Simulation summary

Crystal & Space group & Case & expt. & Theory & Remark & Result \\
\hline
GeSi$_3$O$_8$ & P2/m & - & - & rigid-ion Morse (force field) & - & bulk modulus B$_0$ 299 GPa \\
MoReS$_4$ & Cm & two-dimensional crystal, N = 2 layers & - & PBE+D3(BJ) & - & calculated bandgap 0.00 eV \\
Mg$_2$Zn$_4$S$_5$Se & P3m1 & point defect As$_\text{S}$ (site 5 of 5), 1 out of 15 & - & PBE & - & M$_{tot}$ per cell 1 Bohr magnetons; maximum atom-resolved spin moment 0.300 Bohr magnetons \\
Ga3Al2As4Sb & Imm2 & - & - & PET-OMAD-S (machine-learned potential) & - & softest optical mode frequency at q = 0 (negative if unstable) 52.56 1/cm \\
fcc Al & - & (111) surface plane, 6.9 Å thick film & - & rSCAN & doubtful & density of states within about 0.2 eV of the Fermi energy 0.330 states/eV per atom \\
PtCuSn$_2$ & Pnnm & (010) surface plane, 14.3 Å thick film & - & MACE-MPA-0 (machine-learned potential) & - & surface energy 0.72 J/m² \\
RhCo & R$\bar{3}$m & (11$\bar{2}$0) surface plane, 7.8 Å thick film & - & PBE+D2 & doubtful: it includes the strain energy of another functional's geometry & surface energy 3.08 J/m² \\
AuCd & R$\bar{3}$m & (11$\bar{2}$0) surface plane, 10.5 Å thick film & - & optB88-vdW & doubtful: it includes the strain energy of another functional's geometry & surface energy 0.80 J/m² \\
3R-MoS2 & R3m & - & MoS2 (P63/mmc): electron mass 0.85 m_e (approximate, electron-doped surface layer, density of order 1e13 cm-2, ARPES) & non-SCC DFTB+LJ (tight binding) & - & conduction-band effective mass 0.90 m_0 \\
Ta2WMoN4 & P-6m2 & neutral Mo vacancy, 32-atom cell, from the pure elements & - & LDA & doubtful: it includes the strain energy of another functional's geometry & formation enthalpy 2.85 eV \\
LaCu2InO4 & C2/m & (010) surface, 3.6 Å film & - & LDA & - & electron affinity 3.83 eV \\
MgCdSe$_2$ & P6$_3$mc & - & - & RPBE & doubtful: it includes the strain energy of another functional's geometry & formation enthalpy -0.94 eV/atom \\